Computed values

Task: estimate the DFT-r2SCAN result for a Zn atom (bonded to 4 O; 2.79 Å from the defect) at interstitial H (charge -1; as H on metal; nearest metals Ga at 1.7 Å, Zn at 1.7 Å, Zn at 2.8 Å, Ga at 3.1 Å and Zn at 3.2 Å) in InGaZnO4 (amorphous) (remark: not checked against measurements; a learned potential made the glass; usually not the lowest form at this charge; without the cell's charged background, about 0.2 eV higher per unit of positive charge; with the core hole its sign may differ).
Answer: initial-state Zn 1s binding-energy shift (relative to its element's mean in the defect-free film) -0.11 eV and initial-state Zn 1s binding-energy shift (relative to the same atom without the defect) -0.01 eV